Formula & Case & Method & Remark & Result \\
\hline
interstitial H in a non-crystalline In-Ga-Zn mixed oxide (In:Ga:Zn = 5:1:6 by moles of metal) & independent structural model 2 with 162 atoms & DD-PBE0 + transition-state theory with r2SCAN prefactors & a learned potential made the glass; the activation energy is too high, to judge by measurements & log10 of the defect's diffusivity in cm²/s (charge +1, at 100 °C) -14.2; log10 of the defect's diffusivity in cm²/s (charge +1, at 200 °C) -11.7; log10 of the defect's diffusivity in cm²/s (charge +1, at 300 °C) -10.1; log10 of the defect's diffusivity in cm²/s (charge +1, at 400 °C) -9.0 \\
Al in hcp Ru at the symmetric tilt grain boundary with boundary plane (11-22) and rotation axis [1-100] & Ru-site substitution, d = 1.2 Å from the GB plane, GB area per solute 0.95 nm² & r2SCAN & this method missed its lab check & segregation energy from a substitutional site in bulk Ru (negative if bound) -0.18 eV \\